Computed values

formula	symmetry	system	functional	remark	result
MgSiO$_{3}$ (amorphous)	-	reaction Si-O + HCl → Si-Cl + H-O of one molecule with one Si-O bond, one scissile bond (1.57 Å, chosen for a low TS), attacked Si center bound to 4 O, leaving-group O to 1 Si and 1 Mg at 117° to the scissile bond	r2SCAN+rVV10	a learned potential made the glass; other bonds change too; the molecule splits at another bond first; the attacked bond doesn't fully break	zero-point vibrational energy correction to the reaction energy (isolated molecule and bare glass as reactants) 0.18 eV
amorphous InGaZnO_x (In/Ga/Zn molar ratio 2/2/1)	-	O atom (neighbours Zn at 1.93 Å (which has 5 O), In at 2.13 Å (5 O), In at 2.23 Å (6 O), In at 2.61 Å (6 O)), sample 8, generated by quenching, no defect introduced, smeared by 1 eV, energy axis anchored to the peak position measured for ZnO	LAK with a full core hole on r2SCAN geometries	such values missed their lab check; a learned potential made the glass	energy of the 5th of 5 peaks in the oxygen K-edge X-ray absorption spectrum 546.5 eV
ZrSiO4	I41/amd	Al on Si's site next to F on O's site, charge -1, spin 1/2, about Cs symmetry, nucleus: O with 1 Si at 1.62 Å and 2 Zr at 2.14 to 2.27 Å, 2.27 Å from the atom with the most spin	DD-PBE0 on HSE06 geometries	-	¹⁷O A$_{iso}$ 1.49 MHz; ¹⁷O dipolar hyperfine coupling T (A∥ = a$_{iso}$ + 2T) -0.67 MHz; C$_{Q}$(¹⁷O) -3.21 MHz; N↑ − N↓ in the atom's Voronoi cell 0.010 electrons
SiO2 on relaxed Si0.25Ge0.75(001)	-	O atom (bonded to 2 Si at 1.61 to 1.68 Å with an angle of 119°; 3.1 Å from the defect's centre; 0.4 Å into the amorphous SiO2 from the interface) at a Ge dangling bond (backed by two Si and one Ge) (charge -1; 0.9 Å into the Si0.25Ge0.75 from the interface) in a stack	r2SCAN ΔSCF on HSE06 geometries	atoms' shifts narrowly missed their lab check; one small model of the interface; the alloy is an ordered stand-in	ΔE$_{B}$(O 1s) referenced to the average line position inside the a-SiO$_{2}$ layer without the defect -1.89 eV
Ta substituting for Ni at the Σ9 (221)[1-10] symmetric tilt grain boundary in CsCl-type NiAl	-	one solute atom per 0.74 nm²	RPBE	not checked against measurements	min E$_{seg}$ vs. substitutional solute in bulk NiAl (E$_{seg}$ < 0: segregation favored) -1.20 eV
C$_{2}$H$_{2}$ adsorbate on a bare m-ZrO$_{2}$($\bar{1}$11) slab	-	molecular adsorption, coverage 0.75 nm⁻²	RPBE-D3//r2SCAN+rVV10	-	E$_{ad}$ (negative values indicate attraction to the surface) -0.73 eV
gallium nitride	P6$_{3}$mc, hexagonal	F on N's site at the threading mixed (a+c) dislocation, slip vector 1/3⟨11-23⟩, slip plane (1$\bar{1}$00), line sense [0001], minimum-energy core found, single defect in a cell 10.4 Å long along the line	DFT (r2SCAN)	-	F nearest-neighbour distance at the dislocation core (q = +2) 1.94 angstrom; Löwdin charge on F at the dislocation core in charge state +2 -0.41 e; core-centre distance of the minimum-energy site, charge +2 3.6 angstrom; ΔV/V (Voronoi) of its most favorable site in the clean core (q = +2) 12.2 %
rock-salt-structured SrO with Sr-site Be substitution (2 in 16 f.u.)	-	one quasi-random realization, no residual stress	DFT-PBEsol	not checked against measurements	energy with respect to 0.875 rock-salt SrO + 0.125 wurtzite BeO 193.5 meV per formula unit
Ti substituting for Al at the Σ7 (321)[-111] symmetric tilt grain boundary in CsCl-type RuAl	-	substituting for Al 1.3 Å from the boundary plane, one solute atom per 1.00 nm²	DFT (r2SCAN)	not checked against measurements	bulk-to-segregation-site energy difference for the solute, substitutional in bulk RuAl as reference (negative = exothermic segregation) 0.22 eV
reaction of H$_{3}$PO$_{4}$ with Ge(OH)$_{3}$–OGe(OH)$_{3}$ (model compound for GeO$_{2}$) that cleaves the Ge–O linkage in aqueous solution	-	1 extra explicit H2O, 1 M etchant, associative mechanism	r2SCAN-D4/SMD//B3LYP-D4	this method missed its lab check; in ωB97M-V/SMD it lies below a neighboring minimum, so is no barrier from that side	Gibbs energy ΔG of transition state 2 (transfer of hydrogen) relative to the infinitely separated reactants at 25 °C -0.4 kJ/mol; relative Gibbs energy of TS4 (Ge-O bond breaking, 25 °C, separated reactants set to zero) 17.2 kJ/mol
breaking of the germanium–germanium bond in Ge(OH)$_{3}$-GeH$_{3}$ (a molecular model of germanium) by the HF$_{2}$⁻ anion with the NH$_{4}$⁺ cation in water	-	associative reaction path, 1 M etchant as a preformed complex, 3 added explicit waters	PBE0-D3(BJ)/SMD//B3LYP-D4	this method missed its lab check; ωB97M-V's barriers for Ge and SiGe are far above those from measured etch rates	ΔG‡ at 25 °C (maximum rise in G from the reactants or any prior minimum) 144.3 kJ/mol; lg(k/s⁻¹) per bond from Eyring theory at 25 °C and c(preassociated etchant) = 1 mol/L -12.5
monoclinic (P21/c) HfO2 with Y on 12.5% of the cation sites and W on 6.25% of the cation sites	-	stress-free, one quasi-random Hf26Y4W2O64 cell	r2SCAN+rVV10	-	effective coordination number (ECN) of O 3.3; average bond length l$_{av}$ of O 2.122 angstrom